| Crystal | Space group | Case | Theory | Remark | Maximum S²σ/τ at 300 K [×10¹⁰ W/(m K² s)] | Maximum S²σ/τ at 600 K [×10¹⁰ W/(m K² s)] | Maximum S²σ/τ at 900 K [×10¹⁰ W/(m K² s)] |
|---|---|---|---|---|---|---|---|
| Cu3ScS3 | R-3 | holes | r²SCAN + spin-orbit coupling | The undoped crystal's own electrons and holes change the coefficient by 10 μV/K or more up to 10¹⁸ per cm³ at 900 K, and the second set's often at heavier doping and lower temperature too. Those values hang on the gap, and on giving electrons and holes the same relaxation time. r2SCAN usually makes a gap too narrow. HSE06 gives these bands a gap of 1.95 eV | 15 | 42 | 62 |
| La5AgS8 | I-4 | electrons in the conduction band | HSE06 + spin-orbit coupling | - | 3.5 | 10 | 20 |
| AgTaO(SeO3)2 | Cmcm | holes | HSE06 + spin-orbit coupling | The holes are so heavy that they may hop rather than move in bands, which the calculation assumes | 9.0 | 7.5 | 5.7 |
| Al2S3 | R-3c | holes | r²SCAN + spin-orbit coupling | - | 16 | 42 | 69 |